formula & symmetry & system & theory & result \\
\hline
RuAl5 & I4/mcm, no. 140 & - & DFT-HSE06 & D(E) averaged from about 0.4 eV below to about 0.4 eV above EF 0.359 states/eV per atom; G_VRH 34.45 GPa; Hill-averaged Young's modulus 93.81 GPa; elastic constant C11 179.5 GPa; elastic constant C12 69.56 GPa; elastic constant C13 63.71 GPa \\
TiCoAl & I4mm, no. 107 & neutral missing Ti atom (v_Ti), 27-atom cell & HSE12s & D(E) averaged from about 0.4 eV below to about 0.4 eV above EF 0.493 states/eV per atom \\
RuCoAl & F-43m, no. 216 & neutral Ru antisite on the Al site (Ru_Al), 24-atom cell & DFT-PBEsol & D(E) averaged from about 0.4 eV below to about 0.4 eV above EF 1.015 states/eV per atom; spin polarisation in the vicinity of the Fermi level 0.24 %; total magnetization of the cell 16.33 Bohr magnetons; maximum site-projected spin moment 1.618 Bohr magnetons \\
ScZrS & P4/nmm, no. 129 & - & DFT-HSE06 & D(E) averaged from about 0.4 eV below to about 0.4 eV above EF 0.588 states/eV per atom \\